Calculated properties

[DFT-LDA] TaTiCo4Al2 [P4/mmm], 1 + 1 superlattice (remark: doubtful: it includes the strain energy of another functional's geometry): formation energy = -0.47 eV/atom